DFT results

| Crystal | Space group | Case | Theory | Remark | Result |
|---|---|---|---|---|---|
| CsBeBr3 | Cmc21 | (010) surface, 14.2 Å film | r2SCAN | doubtful: the cells may differ in a second way, such as a distortion that only some of them made, so their differences needn't come from the stated change | ionization energy 6.67 eV |
| La₂Pd₅Pt₃Al₆ | Pm | - | PBEsol | - | V/N 17.3 Å3/atom |
| Ba₂Pd₆SiAs | R3̄m | - | PBEsol | - | calculated band gap 0.00 eV |
| RuTlOCl₄ | C2/m | - | r²SCAN+rVV10 | - | average layer-to-layer distance 5.661 angstrom |
| PtCuAl₆ | Pmmm | gold at the platinum position, 16.7% Au | r2SCAN | doubtful: the k-mesh, or the interpolation on it, may be too coarse | length of lattice vector a 2.795 angstrom; lattice parameter b 5.604 angstrom |
| (0001)-oriented Pt₂AgTe₃ surface | P3̄m1 | 10.3 Å film | MS-PBEl | - | vacuum work function 4.59 eV |
| HfSi2 | C2/c | Nb substituting for Hf, 1 in 10 | PET-OMat-S (machine-learned potential) | - | energy of substitution 0.45 eV |
| WCrFe | Imma | niobium at the tungsten position, 1 in 12 | r2SCAN | - | DOS within ~0.4 eV of E_F 1.098 states/eV per atom |
| CoGa2 | P4/mmm | - | r2SCAN | - | formation energy per atom -0.23 eV/atom |
| (100)-oriented TaIrZn₂ surface | I4̄m2 | 6.3 Å film | r2SCAN | - | surface energy 2.02 J/m² |
| SiTe | C2 | sheet, 2 layers | r²SCAN+rVV10 | - | calculated minimum direct energy gap 0.836 eV |
| (110)-oriented ZrTiPd₂ surface | P4/mmm | 10.8 Å film | r2SCAN | - | surface energy 1.62 J/m² |
| Co₃AsO₈ | R3̄m | bismuth at the arsenic position, 1 in 4 | r²SCAN+rVV10 | - | energy of substitution 2.44 eV |
| AsNbO₄ | P1̄ | sheet, 2 layers | r²SCAN+D3(BJ) | - | E_vac − E_CBM 3.44 eV |
| Hf2ZrTiGe4O16 | Pmm2 | - | PBEsol | - | formation energy per atom -2.52 eV/atom |
| TiSiC₂ | P4̄m2 | neutral titanium antisite on the silicon site, 32-atom cell | HSE06 | - | calculated max. energy gap near E_F 1.308 eV; calculated electronic gap between occupied and empty levels 1.308 eV |
| Ag9Cu | P4/mmm | - | EAM (force field) | - | lowest ω_opt(Γ) (< 0 if imaginary) 34.64 cm^-1 |
| HfZr4TiN6 | Pm | - | r²SCAN+D3(BJ) | - | DOS within ~0.4 eV of E_F 0.338 states/eV per atom |
| CsAuTeSe₂ | C2/c | - | PET-OMat-S (machine-learned potential) | - | formation energy per atom -0.51 eV/atom |
| Ti2FeAl3 | P63/mmc | (10-10) surface, 13.1 Å film | EAM (force field) | - | surface energy 1.12 J/m² |
| Sc₅Co₂Au | Fmmm | neutral missing cobalt atom (site 2 of 2), 32-atom cell | HSE06 | - | DOS within ~0.4 eV of E_F 0.689 states/eV per atom |
| Y₂Sc₄InN₇ | R3̄m | neutral missing yttrium atom, 42-atom cell | r²SCAN+D3(BJ) | doubtful: the moment doesn't fit the electron count, so bands are partly filled on this k-mesh | total spin moment m_s of the cell 1.875 μ_B; largest single-site spin moment (m_max) 0.445 μ_B |
| Ti₆Ru₇Al₁₆ | Fm3̄m | neutral missing ruthenium atom (site 1 of 2), 29-atom cell | MGGAC | - | DOS within ~0.4 eV of E_F 0.675 states/eV per atom |
| CuPtSb | F-43m | - | PET-OMAD-S (machine-learned potential) | without LO-TO splitting | highest optical phonon frequency at Γ 176 cm^-1 |
| Y₆Ga₂Al | P6̄2m | - | MACE-MPA-0 (machine-learned potential) | - | V/N 27.0 Å3/atom |
| InAsS3 | - | sheet | HSE06 | - | ionization energy 6.23 eV |
| TaSn4Se10 | P-3m1 | neutral Se vacancy (site 4 of 5), 45-atom cell, from the pure elements | optB88-vdW | doubtful: it includes the strain energy of another functional's geometry | E_f 0.89 eV |
| SnC | R-3m | (11-20) surface, 3.5 Å film | r2SCAN | - | surface energy 0.59 J/m² |
| Sc₄Tl₃InSe₈ | R3̄m | - | HSE06 | - | calculated band gap 0.88 eV |
| In₂GaSe₃ | C2/m | lead at the gallium position, 1 in 6 | r²SCAN+rVV10+SOC | doubtful: it includes the strain energy of another functional's geometry | energy of substitution 1.24 eV |
| (100)-oriented Ir₃Pt surface | I4/mmm | 3.8 Å film | r²SCAN+SOC | - | DOS within ~0.2 eV of E_F 1.653 states/eV per atom |
| (112̄0)-oriented In₂Ga₂N₃As surface | R3m | 5.3 Å film | HSE06 | doubtful: this k-mesh is coarse for a metal | E_vac − E_CBM 4.39 eV |